Simulation summary

Task: estimate the transition-state theory on r2SCAN+rVV10 result for the reaction O-H* + Ru(tmm)(CO)3 → O-Ru(CO)3(tmm·H)* (Ru(tmm)(CO)3 = tricarbonyl(trimethylenemethane)ruthenium) at a full inhibitor layer of trimethoxy(propyl)silane (bound by Si(nPr)(OMe)3 + H* → SiC5H13O2* + CH4O; 2.5 per nm²), less one molecule per cell, on amorphous HfO2 with 6.7 OH/nm² (1.19 nm² cell, gas at 10 Pa) (remark: not checked against measurements; one patch of a glass that a learned potential made; with estimated vibrations).
Answer: Arrhenius Ea of the reaction from the adsorbed state at 250 °C 1.37 eV, base-10 logarithm of the Arrhenius A factor for reaction from the adsorbed precursor state in s⁻¹ at 250 °C 11.9, decadic logarithm of the rate coefficient in s⁻¹ for reaction out of the adsorbed state at 250 °C -1.3 and log10 of the reaction probability per impingement at T = 250 °C -13.2

Q: What does transition-state theory on ωB97M-V//r2SCAN+rVV10 give for the reaction [C2H2N3]* + Ru(tmm)(CO)3 → [C2H2N3]Ru(tmm)(CO)2* + CO (Ru(tmm)(CO)3 = tricarbonyl(trimethylenemethane)ruthenium) at a full inhibitor layer of 1,2,4-triazole (bound by triazole + OH* → C2H2N3* + H2O; 3.4 per nm²), less one molecule per cell, on amorphous SiO2 with 4.1 OH/nm² (1.45 nm² cell, gas at 10 Pa) (remark: not checked against measurements; from a constrained structure, not a true saddle; one patch of a glass that a learned potential made; the slab has a lower form; with estimated vibrations)?
A: The Arrhenius Ea of the reaction from the adsorbed state at 250 °C is 2.02 eV, the decadic logarithm of the rate coefficient in s⁻¹ for reaction out of the adsorbed state at 250 °C is -6.7, the log10 of the back-reaction rate constant in s⁻¹ at 250 °C is 1.2 and the log10 of the reaction probability per impingement at T = 250 °C is -18.6.

Task: estimate the transition-state theory on r2SCAN+rVV10 result for the reaction RuO4 → RuO3* + O* at a full inhibitor layer of butanoic acid (bound by nPrCOOH → C4H7O2* + ½ H2; 6.1 per nm²), less one molecule per cell, on bare Cu(111) (1.48 nm² cell, gas at 10 Pa) (remark: not checked against measurements; from a constrained structure, not a true saddle; the adsorbed precursor is ionized, so this holds only at about one per cell; the inhibitors move aside, over an unknown barrier; the rate leaves out the wait in a deeper state, so may be far too fast; the top may be a constrained point on the way into the layer; with estimated vibrations).
Answer: Arrhenius Ea of the reaction from the adsorbed state at 250 °C 0.21 eV, base-10 logarithm of the Arrhenius A factor for reaction from the adsorbed precursor state in s⁻¹ at 250 °C 12.1 and decadic logarithm of the rate coefficient in s⁻¹ for reaction out of the adsorbed state at 250 °C 10.0

Task: estimate the transition-state theory on r2SCAN+rVV10 result for the reaction [C4H9S]* + Ru(dmbd)(CO)3 → [C4H9S]Ru(dmbd)(CO)2* + CO (Ru(dmbd)(CO)3 = tricarbonyl(2,3-dimethylbutadiene)ruthenium) at a full inhibitor layer of butanethiol (bound by BuSH → C4H9S* + ½ H2; 5.6 per nm²), less one molecule per cell, on clean TiN (100) facet (1.78 nm² cell, gas at 10 Pa) (remark: not checked against measurements; from a constrained structure, not a true saddle; its electronic state is in doubt; the reference layer relaxed to a lower form; with estimated vibrations).
Answer: Arrhenius Ea of the reaction from the adsorbed state at 250 °C 2.64 eV, base-10 logarithm of the Arrhenius A factor for reaction from the adsorbed precursor state in s⁻¹ at 250 °C 11.1 and decadic logarithm of the rate coefficient in s⁻¹ for reaction out of the adsorbed state at 250 °C -14.3

Q: What does transition-state theory on HSE06-D3(BJ)//r2SCAN+rVV10 give for the reaction Si-H* + SnCl4 → Si-Cl* + SnHCl3 on H/Si(110) (1 H on each first-layer Si) (1.25 nm² cell, gas at 10 Pa) (remark: r2SCAN+rVV10 missed its lab check on sticking probabilities)?
A: The Arrhenius Ea of the reaction from the adsorbed state at 250 °C is 1.35 eV, the decadic logarithm of the rate coefficient in s⁻¹ for reaction out of the adsorbed state at 250 °C is -0.8, the log10 of the back-reaction rate constant in s⁻¹ at 250 °C is -2.8 and the log10 of the reaction probability per impingement at T = 250 °C is -13.2.

Q: What does transition-state theory on optB88-vdW//r2SCAN+rVV10 give for the reaction Ru(EtCp)(NC4H4) → Ru(EtCp)* + NC4H4* (Ru(EtCp)(NC4H4) = (ethylcyclopentadienyl)(pyrrolyl)ruthenium) at a full inhibitor layer of aniline (bound by aniline → C6H6N* + ½ H2; 1.9 per nm²), less one molecule per cell, on bare Ru(0001) (1.57 nm² cell, gas at 10 Pa) (remark: not checked against measurements; with estimated vibrations)?
A: The Arrhenius Ea of the reaction from the adsorbed state at 250 °C is 0.77 eV, the decadic logarithm of the rate coefficient in s⁻¹ for reaction out of the adsorbed state at 250 °C is 5.7, the log10 of the back-reaction rate constant in s⁻¹ at 250 °C is 10.9 and the base-10 logarithm of the per-site forward rate in s⁻¹ at 250 °C, assuming no reverse reaction is 4.1.

Task: estimate the transition-state theory on rev-vdW-DF2//r2SCAN+rVV10 result for the reaction OH* + BuCCH → C6H9* + H2O (BuCCH = 1-hexyne) on amorphous Al2O3 with 7.2 OH/nm² (1.11 nm² cell, gas at 10 Pa) (remark: this method missed its lab check on sticking probabilities; includes a surface proton's move; one patch of a glass that a learned potential made; the slab has a lower form).
Answer: Arrhenius Ea of the reaction from the adsorbed state at 250 °C 1.14 eV and decadic logarithm of the rate coefficient in s⁻¹ for reaction out of the adsorbed state at 250 °C 0.1

Q: What does transition-state theory on ωB97M-V//r2SCAN+rVV10 give for the reaction N-H* + Hf(MeCp)2Me(OMe) → N-Hf(MeCp)2Me* + MeOH (Hf(MeCp)2Me(OMe) = methoxo(methyl)bis(methylcyclopentadienyl)hafnium) at a full inhibitor layer of acetic acid (bound by AcOH + NH2* → C2H3O2* + NH3; 4.3 per nm²) on amorphous Si3N4, surface groups: 4.3 NH2/nm² + 4.3 NH/nm² (1.16 nm² cell, gas at 10 Pa) (remark: not checked against measurements; a spectator ligand has slipped on or left its metal; its edge-sharing tetrahedra may be unusually reactive; one patch of a glass that a learned potential made; the slab has a lower form; with estimated vibrations)?
A: The Arrhenius Ea of the reaction from the adsorbed state at 250 °C is 2.28 eV, the decadic logarithm of the rate coefficient in s⁻¹ for reaction out of the adsorbed state at 250 °C is -12.2, the log10 of the back-reaction rate constant in s⁻¹ at 250 °C is 9.7, the Arrhenius-form activation energy for release of the gaseous product from the surface at 250 °C is 0.74 eV, the log10[k_des(product) (s⁻¹)] at 250 °C is 11.6 and the log10 of the reaction probability per impingement at T = 250 °C is -22.5.

Q: What does transition-state theory on rev-vdW-DF2//r2SCAN+rVV10 give for the reaction Hf(NEtMe)4 → C12H31HfN4* + H* (by C-H scission; Hf(NEtMe)4 = tetrakis(ethylmethylamido)hafnium) at a full inhibitor layer of ethanol (bound by EtOH → C2H5O* + ½ H2; 6.7 per nm²), less one molecule per cell, on bare W(110) surface (1.48 nm² cell, gas at 10 Pa) (remark: not checked against measurements; the reference layer relaxed to a lower form; with estimated vibrations)?
A: The Arrhenius Ea of the reaction from the adsorbed state at 250 °C is 1.74 eV, the decadic logarithm of the rate coefficient in s⁻¹ for reaction out of the adsorbed state at 250 °C is -7.4, the log10 of the back-reaction rate constant in s⁻¹ at 250 °C is 4.6 and the log10 of the reaction probability per impingement at T = 250 °C is -22.0.

Task: estimate the transition-state theory on r2SCAN+rVV10 result for the reaction Ru(EtCp)2 → C14H17Ru* + H* (by C-H scission; Ru(EtCp)2 = bis(ethylcyclopentadienyl)ruthenium) at a full inhibitor layer of butanethiol (bound by BuSH → C4H9S* + ½ H2; 5.9 per nm²) on bare Mo(110) surface (1.54 nm² cell, gas at 10 Pa) (remark: not checked against measurements; from a constrained structure, not a true saddle; the inhibitors move aside, over an unknown barrier; with estimated vibrations).
Answer: Arrhenius Ea of the reaction from the adsorbed state at 250 °C 4.33 eV, base-10 logarithm of the Arrhenius A factor for reaction from the adsorbed precursor state in s⁻¹ at 250 °C 12.9, decadic logarithm of the rate coefficient in s⁻¹ for reaction out of the adsorbed state at 250 °C -28.8 and log10 of the reaction probability per impingement at T = 250 °C -43.2

Task: estimate the transition-state theory on optB88-vdW//r2SCAN+rVV10 result for the reaction Ru(tmm)(CO)3 → Ru(tmm)(CO)2* + CO (Ru(tmm)(CO)3 = tricarbonyl(trimethylenemethane)ruthenium) at a full inhibitor layer of 3-hexyne (bound by hexyne + H* → C6H11*; 3.0 per nm²) on m-ZrO2(-111) hydroxylated with 4.5 bridging OH nm⁻² (1.33 nm² cell, gas at 10 Pa) (remark: not checked against measurements; from a constrained structure, not a true saddle; with estimated vibrations).
Answer: Arrhenius Ea of the reaction from the adsorbed state at 250 °C 4.27 eV, decadic logarithm of the rate coefficient in s⁻¹ for reaction out of the adsorbed state at 250 °C -28.2 and log10 of the reaction probability per impingement at T = 250 °C -40.9

Task: estimate the transition-state theory on r2SCAN+rVV10 result for the reaction O-H* + HfCl4 → O-HfCl3* + HCl at a full inhibitor layer of acetic acid (bound by AcOH + OH* → C2H3O2* + H2O; 4.1 per nm²), less one molecule per cell, on a-MoO3 with 4.1 OH/nm² (Mo native oxide model) (1.46 nm² cell, gas at 10 Pa) (remark: not checked against measurements; a structure isn't fully relaxed; from a constrained structure, not a true saddle; one patch of a glass that a learned potential made; the reference layer relaxed to a lower form; the true top may be higher; with estimated vibrations).
Answer: Arrhenius Ea of the reaction from the adsorbed state at 250 °C 0.41 eV, base-10 logarithm of the Arrhenius A factor for reaction from the adsorbed precursor state in s⁻¹ at 250 °C 13.1, decadic logarithm of the rate coefficient in s⁻¹ for reaction out of the adsorbed state at 250 °C 9.2 and log10 of the reaction probability per impingement at T = 250 °C 0.0